Computed values

## trigonal Ti$_6$Sn$_2$O (space group P$\bar{3}$m1)
DFT (r2SCAN) results
formation energy: -0.94 eV/atom

## rhombohedral Sc$_4$PdCu$_2$In (space group R$\bar{3}$m)
DFT (r2SCAN) results
formation energy: -0.48 eV/atom

## cubic ScMgIrCu (space group F$\bar{4}$3m)
DFT (r2SCAN) results
formation energy: -0.52 eV/atom

## trigonal CaBiIrO$_6$ (space group P$\bar{3}$1c)
DFT (r2SCAN) results
formation energy: -1.37 eV/atom

## ScZrCu2 (space group Pm)
DFT (r2SCAN) results
formation energy: -0.19 eV/atom

## MnPd3Cu3 (space group P63/m)
DFT (r2SCAN) results
formation energy: -0.17 eV/atom

## LiInPu2Cl8 (space group P2/m)
r2SCAN+rVV10 results
formation energy: -2.10 eV/atom

## tetragonal TiPdCu (space group I4mm)
DFT (r2SCAN) results
formation energy: -0.44 eV/atom

## cubic Cs$_2$LiFe(CN)$_6$ (space group Fm$\bar{3}$m)
DFT (r2SCAN) results
formation energy: -0.20 eV/atom

## orthorhombic Ti$_3$Sb (space group Cmcm)
DFT (r2SCAN) results
formation energy: -0.42 eV/atom

## γ′-Fe$_3$PtN
DFT (r2SCAN) results
formation energy: -0.22 eV/atom

## triclinic C$_{30}$H$_{40}$N$_2$O$_2$S$_4$ (space group P$\bar{1}$)
r2SCAN+rVV10 results
formation energy: -0.13 eV/atom